Calculated properties

## free-standing (001) slab of polar orthorhombic (Pca21) ZrO$_{2}$ with 4 cation layers, P$_{s}$ along c, 1 × (OH⁻ on the + face, H⁺ on the − face) adsorbed per cell of area 27 Å²
HSE06 on r2SCAN+rVV10 geometries results
remark: not checked against measurements
surface energy γ (mean of both faces, relative to the crystal and free H2O at 0 K): 1.2 J/m²
energy above the monoclinic bulk (space group P21/c), with H$_{2}$O referenced to the free molecule at 0 K: 544.3 meV per cation
relative energy of the parent bulk polymorph, referenced to bulk monoclinic P21/c: 62.7 meV per cation

## M-phase (P21/c) HfO$_{2}$ (100) film with 2 layers of metal ions and vacuum on both sides, clean surface
one-shot HSE06 on r2SCAN+rVV10 orbitals and geometries results
remark: not checked against measurements
surface energy γ (mean of both faces): 1.7 J/m²
E − E(bulk monoclinic P21/c): 1429.7 meV per cation

## substrate-free Hf$_{0.5}$Zr$_{0.5}$O$_{2}$ film 6 cation layers thick, cut parallel to the (100) plane of the non-polar Pbcn crystal, Miller indices referred to a 4.9 × 5.7 × 5.2 Å cell, alternating Hf and Zr planes, 1 H$_{2}$O adsorbed per 30 Å² cell on each surface
one-shot HSE06 on r2SCAN+rVV10 orbitals and geometries results
remark: the same calculation in r2SCAN+rVV10 missed its lab check
surface energy γ (mean of both faces, relative to the crystal and free H2O at 0 K): 0.9 J/m²
energy of adsorption on the initially bare film, per H$_{2}$O (negative when energetically favoured): -1.791 eV

## freestanding (001)-oriented brookite (Pbca) TiO$_{2}$ film 6 cation layers thick, indexed in a 9.2 × 5.4 × 5.1 Å basis, double-sided H$_{2}$O adsorption, 3 per side per 50 Å² cell
PBEsol on r2SCAN+rVV10 geometries results
remark: the same calculation in r2SCAN+rVV10 missed its lab check
surface energy γ (mean of both faces, relative to the crystal and free H2O at 0 K): 0.0 J/m²
energy of adsorption on the initially bare film, per H$_{2}$O (negative when energetically favoured): -1.115 eV